Simulation summary

crystal & case & method & remark & Co 2p3/2 core-level binding energy (CLBE, Fermi-level reference, aligned to one measured peak) [eV] \\
\hline
pristine cobalt (0001) substrate & surface Co atom (bonded to 9 Co, and to F of the adsorbate; 0.1 Å above the adsorbate-free surface's top heavy atom; one of 3 alike) beside adsorbed atomic F, surface coverage 1.19 nm⁻² & r²SCAN ΔSCF on r²SCAN+rVV10 geometries & its lab check passed, but had no case like this; its calibration, in a metal, may not carry over; about the mean of a spin-split line & 778.31 \\